Calculated properties

NaTl-type LiZn (J ⟂ [10-1] within the (111) surface plane, single crystal, Fuchs-Sondheimer-type diffuse surfaces with p = 0) was studied in r2SCAN + a Boltzmann size-effect model (remark: not checked against measurements; its bulk resistivity comes from a calculation that missed its lab check), where its resistivity of a 5 nm wide square wire at 295 K equals 23.2 μΩ cm, its resistivity of a 10 nm wide square wire at 295 K equals 15.1 μΩ cm and its resistivity of a 20 nm wide square wire at 295 K equals 11.1 μΩ cm.
Within r2SCAN + a Boltzmann size-effect model, CaCo2Si2 [I4/mmm] ((100) top surface, current in that plane and perpendicular to [010], single crystal with fully diffuse surfaces) (remark: not checked against measurements; its bulk resistivity comes from a calculation that missed its lab check) is found to have a resistivity of a 5 nm wide square wire at 295 K of 28.4 μΩ cm, a resistivity of a 10 nm wide square wire at 295 K of 18.4 μΩ cm and a resistivity of a 20 nm wide square wire at 295 K of 13.2 μΩ cm.
Within r2SCAN + a Boltzmann size-effect model, cuprostibite (Cu<sub>2</sub>Sb) ((101) surface orientation, [010] transport direction, no grain boundaries, purely diffuse surface scattering) (remark: not checked against measurements; its bulk resistivity comes from a calculation that missed its lab check) is found to have a resistivity of a 5 nm wide square wire at 295 K of 29.4 μΩ cm, a resistivity of a 10 nm wide square wire at 295 K of 19.0 μΩ cm and a resistivity of a 20 nm wide square wire at 295 K of 13.6 μΩ cm.
Within r2SCAN + a Boltzmann size-effect model, Al (J ⟂ [110] within the (001) surface plane, single crystal, Fuchs-Sondheimer-type diffuse surfaces with p = 0) (remark: not checked against measurements) is found to have a resistivity of a 5 nm wide square wire at 295 K of 13.1 μΩ cm, a resistivity of a 10 nm wide square wire at 295 K of 7.58 μΩ cm and a resistivity of a 20 nm wide square wire at 295 K of 4.80 μΩ cm.
Within r2SCAN + a Boltzmann size-effect model, Li2AgAl [F-43m] ((111) top surface, current along [10-1], single crystal with fully diffuse surfaces) (remark: not checked against measurements; its bulk resistivity comes from a calculation that missed its lab check) is found to have a resistivity of a 5 nm wide square wire at 295 K of 25.2 μΩ cm, a resistivity of a 10 nm wide square wire at 295 K of 15.7 μΩ cm and a resistivity of a 20 nm wide square wire at 295 K of 11.0 μΩ cm.
beta-ZrSi (J ⟂ [001] within the (010) surface plane, single crystal, Fuchs-Sondheimer-type diffuse surfaces with p = 0) was studied in r2SCAN + a Boltzmann size-effect model (remark: not checked against measurements; its bulk resistivity comes from a calculation that missed its lab check), where its resistivity of a 5 nm wide square wire at 295 K equals 74.1 μΩ cm, its resistivity of a 10 nm wide square wire at 295 K equals 44.2 μΩ cm and its resistivity of a 20 nm wide square wire at 295 K equals 28.9 μΩ cm.
Within r2SCAN + a Boltzmann size-effect model, B2 RhAl (J ⟂ [100] within the (001) surface plane, single crystal, Fuchs-Sondheimer-type diffuse surfaces with p = 0) (remark: not checked against measurements; its bulk resistivity comes from a calculation that missed its lab check) is found to have a resistivity of a 5 nm wide square wire at 295 K of 54.9 μΩ cm, a resistivity of a 10 nm wide square wire at 295 K of 30.1 μΩ cm and a resistivity of a 20 nm wide square wire at 295 K of 17.4 μΩ cm.
Heusler Rh<sub>2</sub>CuSn [Fm-3m, cubic] ((001) surface orientation, [110] transport direction, no grain boundaries, purely diffuse surface scattering) was studied in r2SCAN + a Boltzmann size-effect model (remark: not checked against measurements; its bulk resistivity comes from a calculation that missed its lab check), where its resistivity of a 5 nm wide square wire at 295 K equals 34.4 μΩ cm, its resistivity of a 10 nm wide square wire at 295 K equals 19.7 μΩ cm and its resistivity of a 20 nm wide square wire at 295 K equals 12.1 μΩ cm.
LiPdIn<sub>2</sub> [Fm-3m, cubic] ((111) surface orientation, [10-1] transport direction, no grain boundaries, purely diffuse surface scattering) was studied in r2SCAN + a Boltzmann size-effect model (remark: not checked against measurements; its bulk resistivity comes from a calculation that missed its lab check), where its resistivity of a 5 nm wide square wire at 295 K equals 36.6 μΩ cm, its resistivity of a 10 nm wide square wire at 295 K equals 22.9 μΩ cm and its resistivity of a 20 nm wide square wire at 295 K equals 16.0 μΩ cm.
CaNi<sub>2</sub>P<sub>2</sub> [I4/mmm, tetragonal] (single-crystalline, specularity parameter p = 0, average over crystal orientations) was studied in PBEsol + a Boltzmann size-effect model (remark: not checked against measurements; its bulk resistivity comes from a calculation that missed its lab check), where its resistivity of a 5 nm wide square wire at 295 K equals 38.7 μΩ cm, its resistivity of a 10 nm wide square wire at 295 K equals 26.1 μΩ cm, its resistivity of a 20 nm wide square wire at 295 K equals 19.6 μΩ cm and its resistivity of a 50 nm wide square wire at 295 K equals 15.7 μΩ cm.
Zr<sub>2</sub>Al [I4/mcm, tetragonal] (single-crystalline, specularity parameter p = 0, average over crystal orientations) was studied in PBEsol + a Boltzmann size-effect model (remark: not checked against measurements; its bulk resistivity comes from a calculation that missed its lab check), where its resistivity of a 5 nm wide square wire at 295 K equals 77.3 μΩ cm, its resistivity of a 10 nm wide square wire at 295 K equals 64.2 μΩ cm, its resistivity of a 20 nm wide square wire at 295 K equals 58.0 μΩ cm and its resistivity of a 50 nm wide square wire at 295 K equals 54.5 μΩ cm.
Within r2SCAN + a Boltzmann size-effect model, D022 TaPd<sub>3</sub> (J ⟂ [010] within the (100) surface plane, single crystal, Fuchs-Sondheimer-type diffuse surfaces with p = 0) (remark: not checked against measurements; its bulk resistivity comes from a calculation that missed its lab check) is found to have a resistivity of a 5 nm wide square wire at 295 K of 54.9 μΩ cm, a resistivity of a 10 nm wide square wire at 295 K of 33.4 μΩ cm and a resistivity of a 20 nm wide square wire at 295 K of 22.4 μΩ cm.
C14 Laves phase LuOs<sub>2</sub> ((0001) surface orientation, [11-20] transport direction, no grain boundaries, purely diffuse surface scattering) was studied in r2SCAN + a Boltzmann size-effect model (remark: not checked against measurements; its bulk resistivity comes from a calculation that missed its lab check; the mean free path is too short for Boltzmann transport to be reliable), where its resistivity of a 5 nm wide square wire at 295 K equals 146 μΩ cm, its resistivity of a 10 nm wide square wire at 295 K equals 131 μΩ cm and its resistivity of a 20 nm wide square wire at 295 K equals 123 μΩ cm.
Within r2SCAN + a Boltzmann size-effect model, Al<sub>2</sub>CuMg [Cmcm, orthorhombic] (J ⟂ [100] within the (011) surface plane, single crystal, Fuchs-Sondheimer-type diffuse surfaces with p = 0) (remark: not checked against measurements; its bulk resistivity comes from a calculation that missed its lab check) is found to have a resistivity of a 5 nm wide square wire at 295 K of 38.9 μΩ cm, a resistivity of a 10 nm wide square wire at 295 K of 23.1 μΩ cm and a resistivity of a 20 nm wide square wire at 295 K of 15.0 μΩ cm.
Within r2SCAN + a Boltzmann size-effect model, CsCl-type RuGa (single-crystalline, specularity parameter p = 0, average over crystal orientations) (remark: not checked against measurements; its bulk resistivity comes from a calculation that missed its lab check) is found to have a resistivity of a 5 nm wide square wire at 295 K of 21.9 μΩ cm, a resistivity of a 10 nm wide square wire at 295 K of 15.9 μΩ cm, a resistivity of a 20 nm wide square wire at 295 K of 12.9 μΩ cm and a resistivity of a 50 nm wide square wire at 295 K of 11.3 μΩ cm.
D022 Al<sub>3</sub>Ta ((110)-oriented D0_22 single crystal, current in the (110) plane at 90° to [1-11], completely diffuse boundary scattering at the surfaces) was studied in r2SCAN + a Boltzmann size-effect model (remark: not checked against measurements; its bulk resistivity comes from a calculation that missed its lab check), where its resistivity of a 5 nm wide square wire at 295 K equals 170 μΩ cm, its resistivity of a 10 nm wide square wire at 295 K equals 99.1 μΩ cm and its resistivity of a 20 nm wide square wire at 295 K equals 62.0 μΩ cm.
ordered Mg<sub>0.5</sub>Zn<sub>0.5</sub>Ag [Fm-3m, cubic] ((110) surface orientation, [1-10] transport direction, no grain boundaries, purely diffuse surface scattering) was studied in r2SCAN + a Boltzmann size-effect model (remark: not checked against measurements; its bulk resistivity comes from a calculation that missed its lab check), where its resistivity of a 5 nm wide square wire at 295 K equals 24.0 μΩ cm, its resistivity of a 10 nm wide square wire at 295 K equals 14.2 μΩ cm and its resistivity of a 20 nm wide square wire at 295 K equals 9.22 μΩ cm.
Within PBEsol + a Boltzmann size-effect model, D011 Al<sub>3</sub>Ni (single-crystalline, specularity parameter p = 0, average over crystal orientations) (remark: not checked against measurements; its bulk resistivity comes from a calculation that missed its lab check) is found to have a resistivity of a 5 nm wide square wire at 295 K of 44.1 μΩ cm, a resistivity of a 10 nm wide square wire at 295 K of 28.5 μΩ cm, a resistivity of a 20 nm wide square wire at 295 K of 20.4 μΩ cm and a resistivity of a 50 nm wide square wire at 295 K of 15.6 μΩ cm.
SrAg<sub>2</sub>Ge<sub>2</sub> [I4/mmm, tetragonal] (J ⟂ [1-10] within the (111) surface plane, single crystal, Fuchs-Sondheimer-type diffuse surfaces with p = 0) was studied in r2SCAN + a Boltzmann size-effect model (remark: not checked against measurements; its bulk resistivity comes from a calculation that missed its lab check), where its resistivity of a 5 nm wide square wire at 295 K equals 32.8 μΩ cm, its resistivity of a 10 nm wide square wire at 295 K equals 21.1 μΩ cm and its resistivity of a 20 nm wide square wire at 295 K equals 15.3 μΩ cm.
Within r2SCAN with spin–orbit coupling + a Boltzmann size-effect model, Pt<sub>5</sub>AgSi [P4/mmm, tetragonal] (single-crystalline, specularity parameter p = 0, average over crystal orientations) (remark: not checked against measurements; its bulk resistivity comes from a calculation that missed its lab check) is found to have a resistivity of a 5 nm wide square wire at 295 K of 43.0 μΩ cm, a resistivity of a 10 nm wide square wire at 295 K of 30.7 μΩ cm, a resistivity of a 20 nm wide square wire at 295 K of 24.4 μΩ cm and a resistivity of a 50 nm wide square wire at 295 K of 20.7 μΩ cm.
Within r2SCAN + a Boltzmann size-effect model, C14 Laves phase Mg<sub>2</sub>Cu<sub>3</sub>Si (single-crystalline, specularity parameter p = 0, average over crystal orientations) (remark: not checked against measurements; its bulk resistivity comes from a calculation that missed its lab check) is found to have a resistivity of a 5 nm wide square wire at 295 K of 42.5 μΩ cm, a resistivity of a 10 nm wide square wire at 295 K of 25.2 μΩ cm, a resistivity of a 20 nm wide square wire at 295 K of 16.5 μΩ cm and a resistivity of a 50 nm wide square wire at 295 K of 11.2 μΩ cm.
YNi<sub>4</sub>Si [Cmmm, orthorhombic] ((001) top surface, in-plane current perpendicular to [110], single crystal, fully diffuse surfaces, setting with a < b) was studied in r2SCAN + a Boltzmann size-effect model (remark: not checked against measurements; its bulk resistivity comes from a calculation that missed its lab check), where its resistivity of a 5 nm wide square wire at 295 K equals 45.0 μΩ cm, its resistivity of a 10 nm wide square wire at 295 K equals 30.8 μΩ cm and its resistivity of a 20 nm wide square wire at 295 K equals 23.6 μΩ cm.
C40 VSi<sub>2</sub> [P6<sub>2</sub>22, hexagonal] ((0001) surface orientation, [11-20] transport direction, no grain boundaries, purely diffuse surface scattering) was studied in r2SCAN + a Boltzmann size-effect model (remark: not checked against measurements; its bulk resistivity comes from a calculation that missed its lab check), where its resistivity of a 5 nm wide square wire at 295 K equals 99.9 μΩ cm, its resistivity of a 10 nm wide square wire at 295 K equals 84.7 μΩ cm and its resistivity of a 20 nm wide square wire at 295 K equals 76.9 μΩ cm.
Within RPBE + a Boltzmann size-effect model, beta-brass (CuZn) (single-crystalline, specularity parameter p = 0, average over crystal orientations) (remark: not checked against measurements; its bulk resistivity comes from a calculation that missed its lab check) is found to have a resistivity of a 5 nm wide square wire at 295 K of 19.5 μΩ cm, a resistivity of a 10 nm wide square wire at 295 K of 12.2 μΩ cm, a resistivity of a 20 nm wide square wire at 295 K of 8.46 μΩ cm and a resistivity of a 50 nm wide square wire at 295 K of 6.27 μΩ cm.
Within r2SCAN + a Boltzmann size-effect model, Ni<sub>5</sub>Al<sub>3</sub> [Cmmm, orthorhombic] (top-surface normal (100), J ∥ [001], single crystal, p = 0, b > a setting) (remark: not checked against measurements; its bulk resistivity comes from a calculation that missed its lab check) is found to have a resistivity of a 5 nm wide square wire at 295 K of 29.4 μΩ cm, a resistivity of a 10 nm wide square wire at 295 K of 20.4 μΩ cm and a resistivity of a 20 nm wide square wire at 295 K of 15.6 μΩ cm.
ε1-Cu3Ge [Pmmn] ((101) top surface, current in that plane and perpendicular to [010], single crystal with fully diffuse surfaces, with the a axis shorter than b) was studied in r2SCAN + a Boltzmann size-effect model (remark: not checked against measurements; its bulk resistivity comes from a calculation that missed its lab check), where its resistivity of a 5 nm wide square wire at 295 K equals 29.5 μΩ cm, its resistivity of a 10 nm wide square wire at 295 K equals 18.4 μΩ cm and its resistivity of a 20 nm wide square wire at 295 K equals 12.9 μΩ cm.
Cu3Ti-type Cu<sub>3</sub>Sn (top-surface normal (111), J ∥ [10-1], single crystal, p = 0, b > a setting) was studied in r2SCAN + a Boltzmann size-effect model (remark: not checked against measurements; its bulk resistivity comes from a calculation that missed its lab check), where its resistivity of a 5 nm wide square wire at 295 K equals 28.3 μΩ cm, its resistivity of a 10 nm wide square wire at 295 K equals 17.0 μΩ cm and its resistivity of a 20 nm wide square wire at 295 K equals 11.4 μΩ cm.
CsCl-type AgZn (single-crystalline, specularity parameter p = 0, average over crystal orientations) was studied in r2SCAN with spin–orbit coupling + a Boltzmann size-effect model (remark: not checked against measurements; its bulk resistivity comes from a calculation that missed its lab check), where its resistivity of a 5 nm wide square wire at 295 K equals 21.4 μΩ cm, its resistivity of a 10 nm wide square wire at 295 K equals 13.4 μΩ cm, its resistivity of a 20 nm wide square wire at 295 K equals 9.29 μΩ cm and its resistivity of a 50 nm wide square wire at 295 K equals 6.87 μΩ cm.
Within r2SCAN + a Boltzmann size-effect model, YNi<sub>2</sub>Ge<sub>2</sub> [I4/mmm, tetragonal] (J ⟂ [1-11] within the (110) surface plane, single crystal, Fuchs-Sondheimer-type diffuse surfaces with p = 0) (remark: not checked against measurements; its bulk resistivity comes from a calculation that missed its lab check) is found to have a resistivity of a 5 nm wide square wire at 295 K of 51.4 μΩ cm, a resistivity of a 10 nm wide square wire at 295 K of 38.4 μΩ cm and a resistivity of a 20 nm wide square wire at 295 K of 31.7 μΩ cm.
Within r2SCAN + a Boltzmann size-effect model, MgCu2 [Fd-3m] ((001) top surface, current along [110], single crystal with fully diffuse surfaces) (remark: not checked against measurements; its bulk resistivity comes from a calculation that missed its lab check) is found to have a resistivity of a 5 nm wide square wire at 295 K of 16.1 μΩ cm, a resistivity of a 10 nm wide square wire at 295 K of 10.6 μΩ cm and a resistivity of a 20 nm wide square wire at 295 K of 7.71 μΩ cm.
Within r2SCAN with spin–orbit coupling + a Boltzmann size-effect model, Ta [Im-3m] (averaged over orientations, single crystal with fully diffuse surfaces) (remark: not checked against measurements) is found to have a resistivity of a 5 nm wide square wire at 295 K of 22.8 μΩ cm, a resistivity of a 10 nm wide square wire at 295 K of 18.4 μΩ cm, a resistivity of a 20 nm wide square wire at 295 K of 16.3 μΩ cm and a resistivity of a 50 nm wide square wire at 295 K of 15.2 μΩ cm.
LaNi2Si [R-3m] ((0001) top surface, current along [11-20], single crystal with fully diffuse surfaces) was studied in r2SCAN + a Boltzmann size-effect model (remark: not checked against measurements; its bulk resistivity comes from a calculation that missed its lab check), where its resistivity of a 5 nm wide square wire at 295 K equals 28.0 μΩ cm, its resistivity of a 10 nm wide square wire at 295 K equals 19.9 μΩ cm and its resistivity of a 20 nm wide square wire at 295 K equals 15.8 μΩ cm.